DFT results

crystal & symmetry & case & functional & remark & isotropic ⁷³Ge hyperfine coupling a [MHz] & axial ⁷³Ge hyperfine coupling b (A∥ = a + 2b) [MHz] \\
\hline
diamond-cubic germanium & - & S$_{Ge}$–V$_{Ge}$, at the measured lattice, charge -1, spin 1/2, about Cs symmetry, nucleus: Ge with 4 Ge at 2.45 to 2.51 Å, 4.44 Å from the atom with the most spin, mean of 2 alike & DD-PBE0 on HSE06 geometries & probably depends on the cell's size; sensitive to the k-mesh; the isotropic part lacks core polarization & -6.71 & -0.84 \\
argutite (germania) & - & Au$_{Ge}$ center, charge -1, spin 1, about D2h symmetry, nucleus: Ge with 6 O at 1.82 to 1.94 Å, 2.92 Å from the atom with the most spin, mean of 2 alike & HSE06 & the isotropic part lacks core polarization & 4.59 & -0.08 \\
zinc-blende SiGe & F-43m & Cr on Si's site, an ordered alloy, charge -1, spin 3/2, about C3v symmetry, nucleus: Ge with 4 Si at 2.40 to 2.41 Å, 6.06 Å from the atom with the most spin, mean of 6 alike & r2SCAN on HSE06 geometries & may be spin-contaminated; the isotropic part lacks core polarization & 1.47 & 0.27 \\